Within r2SCAN+rVV10, GaMn2BiCaO8 (P2_1/m, monoclinic) is found to have a magnetic moment of 0.0 μB per atom.
AlSc4N2Cl (P6_3/mmc, hexagonal) was studied in r2SCAN, where its bulk modulus equals 105 GPa.
Within r2SCAN, the (1 0 1) facet of perovskite strontium hafnium sulfide (Pnma, orthorhombic) is found to have a surface energy of 0.7 J/m².
Within r2SCAN+rVV10, Hf3GeN2 (P6_3/mmc, hexagonal) is found to have an elongation of the equilibrium shape of 1.26, a flatness of the equilibrium shape of 1, a mean surface energy of the equilibrium shape of 2.09 J/m², a formation energy of a 5 nm particle of -1.254 eV per atom, a sphericity of the equilibrium shape of 0.94 and a share of the equilibrium shape on {0001} of 5 %.
Within r2SCAN+rVV10, Ag6RbCl12 (R-3, rhombohedral) is found to have a formation energy of -0.8 eV per atom.
The (10-2) surface of GeSi4C5 (P21) was studied in r2SCAN, where its surface energy equals 2.6 J/m².
Within an estimate of Ce³⁺'s light (r2SCAN+U ΔSCF and a learned potential's force constants), ordered Li4Ba1.5Ca1.5Si2N6 (P2, monoclinic) is found to have an estimated Stokes shift of Ce³⁺ of 0.31 eV and an estimated width of each of Ce³⁺'s two emission bands at 300 K of 234 meV.
Within r2SCAN+rVV10, ScSbO3 (R-3, rhombohedral) is found to have a density of 4.44 g/cm³, an energy above competing phases of 52 meV/atom and a cohesive energy of 5.74 eV/atom.
ordered In0.5Al1.5O3 (Pna2_1, orthorhombic) was studied in r2SCAN, where its volume equals 10 Å³ per atom.
Re3InN6 (P3_1, trigonal) was studied in r2SCAN, where its magnetic moment equals 0.0 μB per atom.
tetragonal tungsten bronze W5K3O15 was studied in r2SCAN, where its calculated band gap equals 0.0 eV.
Within r2SCAN, Ir12Ba7CsO38 (R3, rhombohedral) is found to have a bulk modulus of 120 GPa.
Within r2SCAN+rVV10, BaTiP2O8 (C2/m, monoclinic) is found to have a magnetic moment of 0.0 μB per atom.
PdAg2Se (Cmcm) was studied in r2SCAN, where its density equals 8.99 g/cm³, its energy above competing phases equals 37 meV/atom, its cohesive energy equals 3.25 eV/atom and its states at Fermi level equals 0.12 per eV per atom.
Within r2SCAN+rVV10, Cs3BiO (P31) is found to have a density of 5.20 g/cm³, an energy above competing phases of 7 meV/atom and a cohesive energy of 2.55 eV/atom.
Within r2SCAN, the (1 2 1) facet of Sc3BO6 (Pnma, orthorhombic) is found to have a surface energy of 1.4 J/m².
ordered Mg0.5Zn0.5O (Fd-3m, cubic) was studied in HSE06, where its calculated band gap equals 4.6 eV. Measurements on Mg0.5Zn0.5O (alloy) find a band gap of 4.5 eV (film, metastable solid solution).
Within r2SCAN, wurtzite-derived Mg2PN3 is found to have a bulk modulus of 162 GPa.
GaZnCdAsS2 (P3m1, trigonal) was studied in r2SCAN, where its bulk modulus equals 69 GPa.
Within r2SCAN, the (01-12) facet of In2Sc4O9 (P-3c1, trigonal) is found to have a semilocal ionisation energy of 6.10 eV and a semilocal electron affinity of 1.66 eV.
Ti3La4O12 (P2_1/c, monoclinic) was studied in r2SCANh, where its magnetic moment equals 0.0 μB per atom.
The (1 0 1) facet of Ir2CaSi2 (Pnma, orthorhombic) was studied in r2SCAN, where its surface energy equals 1.4 J/m².
Within HSE06, SnGe2S3 (Pnma, orthorhombic) is found to have a calculated least direct gap of 1.52 eV and a calculated band gap with spin-orbit coupling of 1.17 eV.
BiAl8Zn8As7S8 (Cm, monoclinic) was studied in r2SCANh, where its calculated least direct gap equals 0.97 eV, its calculated band gap with spin-orbit coupling equals 0.67 eV, its density equals 4.14 g/cm³ and its energy above competing phases equals 49 meV/atom.
IrMnTe (F-43m, cubic) was studied in r2SCAN, where its largest atomic moment equals 3.97 μB, its magnetisation equals 0.81 T, its size of the spin polarisation at Fermi level equals 81 % and its lead of parallel spins over the best other order equals 19 meV per magnetic atom.
Within r2SCAN, a neutral Mg vacancy defect in pyrite-type magnesium dioxide (Mg-rich growth conditions) is found to have a formation energy of 8.8 eV.
RuY2Si (Amm2, orthorhombic) was studied in r2SCAN, where its magnetic moment equals 0.0 μB per atom.
The (112) surface of Mg2CoCuSb2 (P-4m2) was studied in RPBE, where its adsorption energy of H by RPBE equals -0.54 eV.
Within r2SCAN, the (1 1 0) facet of Cu2Zr2Mg (P4/mbm, tetragonal) is found to have a surface energy of 1.7 J/m².
Within r2SCAN, a neutral Se vacancy defect in HfLu2CaSe6 (C2/m, monoclinic) (Se-rich growth conditions) is found to have a formation energy of 4.7 eV.
Within r2SCAN, the (3 0 1) facet of CdIr5NiMgB2 (P2/m, monoclinic) (NM calculation) (remark: perhaps lowered by a distortion) is found to have a surface energy of 2.1 J/m².
Within PBEsol, the (1 1 0) facet of Pa4Ge3 (I-43d, cubic) is found to have a surface energy of 1.6 J/m².